Crystal & Space group & Functional & Reuss bulk modulus at 300 K from a machine-learning interatomic potential [GPa] \\
\hline
Mo2Th2C3 & C2/m & PET-OMat, Reuss's bound at 300 K, on a structure that the potential relaxed and DFT didn't & 156.3 \\
Rh3RuAs12 & R-3 & a learned potential, Reuss's bound at 300 K, on a structure that the potential relaxed and DFT didn't & 134 \\